DFT results

compound	system	functional	remark	result
gas-phase reaction Ga(C2H5)3 + HI → Ga(C2H5)2I + C2H6	-	transition-state theory with Eckart tunneling on ωB97M-V//ωB97X-D3(BJ)	this method missed its lab check on rates	log₁₀ reaction probability per collision (100 °C, high-pressure limit) -5.9; log₁₀ reaction probability per collision (200 °C, high-pressure limit) -5.6; log₁₀ reaction probability per collision (300 °C, high-pressure limit) -5.3; log₁₀ reaction probability per collision (400 °C, high-pressure limit) -5.1
gas-phase addition pathway from RuO4 + CH3OH to RuO3(CH3O)(OH)	-	transition-state theory with Eckart tunneling on ωB97M-V//ωB97X-D3(BJ)	not checked against measurements; may be far slower at low pressure	log₁₀ reaction probability per collision (100 °C, high-pressure limit) -20.7; log₁₀ reaction probability per collision (200 °C, high-pressure limit) -17.3; log₁₀ reaction probability per collision (300 °C, high-pressure limit) -15.1; log₁₀ reaction probability per collision (400 °C, high-pressure limit) -13.4
the gas-phase protolysis IrF6 + HCOOH → Ir(HCOO)F5 + HF	-	transition-state theory with Eckart tunneling on ωB97M-V//ωB97X-D3(BJ)	this method missed its lab check on rates; strong spin-orbit coupling is left out	log₁₀ reaction probability per collision (100 °C, high-pressure limit) -19.3; log₁₀ reaction probability per collision (200 °C, high-pressure limit) -15.8; log₁₀ reaction probability per collision (300 °C, high-pressure limit) -13.5; log₁₀ reaction probability per collision (400 °C, high-pressure limit) -11.9
metathesis reaction SiHCl3 + SiH3N(CH3)2 → SiCl3N(CH3)2 + SiH4 in the gas phase	-	transition-state theory with Eckart tunneling on ωB97M-V//ωB97X-D3(BJ)	not checked against measurements; part of the path wasn't followed, so the barrier may be higher	log₁₀ reaction probability per collision (100 °C, high-pressure limit) -18.1; log₁₀ reaction probability per collision (200 °C, high-pressure limit) -15.7; log₁₀ reaction probability per collision (300 °C, high-pressure limit) -14.1; log₁₀ reaction probability per collision (400 °C, high-pressure limit) -13.0
gas-phase protolysis Pt(MeCp)(CH3)3 + CH3OH → Pt(CH3O)(CH3)3 + MeCpH	MeCpH: 1-methylcyclopentadiene	transition-state theory with Eckart tunneling on ωB97M-V//ωB97X-D3(BJ)	this method missed its lab check on rates	log₁₀ reaction probability per collision (100 °C, high-pressure limit) -20.0; log₁₀ reaction probability per collision (200 °C, high-pressure limit) -16.2; log₁₀ reaction probability per collision (300 °C, high-pressure limit) -14.4; log₁₀ reaction probability per collision (400 °C, high-pressure limit) -13.1
Si(100)-(2×1):H with one H per dimer atom	reaction Mo(C6H6)2 → Mo(C6H6)* + C6H6, 1.18 nm² supercell, gas pressure 10 Pa	transition-state theory on HSE06-D3(BJ)//r2SCAN+rVV10	r2SCAN+rVV10 missed its lab check on sticking probabilities; a lower path may exist; a structure isn't fully relaxed; other bonds change too; the saddle covers only part of the step	log10 of the reaction probability at 250 °C -14.6
pristine W(110)	reaction MeSH → SMe* + H* (by S-H scission; MeSH = methanethiol), 1.13 nm² supercell, gas pressure 10 Pa	transition-state theory on r2SCAN+rVV10	this method missed its lab check on sticking probabilities; an upper limit; no saddle was found	log10 of the reaction probability at 250 °C 0.0
non-crystalline Si3N4 with 4.3 surface NH2 and 4.3 surface NH per square nanometer	reaction Ru(PhEt)(Et-chd) → Ru(PhEt)* + Et-chd (Ru(PhEt)(Et-chd) = (1-ethyl-1,4-cyclohexadiene)(ethylbenzene)ruthenium) at a full inhibitor layer of acetic acid (bound by AcOH + NH2* → C2H3O2* + NH3; 4.3 per nm²), less one molecule per cell,, 1.16 nm² supercell, gas pressure 10 Pa	transition-state theory on optB88-vdW//r2SCAN+rVV10	not checked against measurements; from a constrained structure, not a true saddle; its edge-sharing tetrahedra may be unusually reactive; one patch of a glass that a learned potential made; the slab has a lower form; with estimated vibrations	log10 of the reaction probability at 250 °C -15.8
La2O3(0001) (hexagonal, hydroxylated, 10.0 OH/nm²)	reaction OH* + BuSH → SBu* + H2O (BuSH = butanethiol), 1.20 nm² supercell, gas pressure 10 Pa	transition-state theory on ωB97M-V//r2SCAN+rVV10	r2SCAN+rVV10 missed its lab check on sticking probabilities; an upper limit; no saddle was found; the slab has a lower form; the surface has many forms, and lower ones may exist	log10 of the reaction probability at 250 °C -0.1
gas-phase oxidative addition of HCl to RhCl(CO) to form RhHCl2(CO)	-	transition-state theory with Eckart tunneling on ωB97M-V//ωB97X-D3(BJ)	this method missed its lab check on rates; needs a change of spin, so may be far slower; may be far slower at low pressure; a path in another spin may be far faster	log_10 P_rxn per collision (triplet PES, T = 100 °C, high-pressure limit) -9.9; log_10 P_rxn per collision (triplet PES, T = 200 °C, high-pressure limit) -8.3; log_10 P_rxn per collision (triplet PES, T = 300 °C, high-pressure limit) -7.2; log_10 P_rxn per collision (triplet PES, T = 400 °C, high-pressure limit) -6.4
gas-phase reaction MoF6 + CH3OH → Mo(CH3O)F5 + HF	-	transition-state theory with Eckart tunneling on ωB97M-V//ωB97X-D3(BJ)	this method missed its lab check on rates	log₁₀ reaction probability per collision (100 °C, high-pressure limit) -11.1; log₁₀ reaction probability per collision (200 °C, high-pressure limit) -9.8; log₁₀ reaction probability per collision (300 °C, high-pressure limit) -8.9; log₁₀ reaction probability per collision (400 °C, high-pressure limit) -8.3
pristine Mo(110)	reaction imidazole → C3H3N2* + H* (by C-H scission), 1.12 nm² supercell, gas pressure 10 Pa	transition-state theory on rev-vdW-DF2//r2SCAN+rVV10	this method missed its lab check on sticking probabilities; an upper limit; no saddle was found	log10 of the reaction probability at 250 °C 0.0